Calculated properties

According to DFT-HSE06, monoclinic S₅Sr₆Te (C2/m) has a theoretical VBM–CBM gap of 3.09 eV.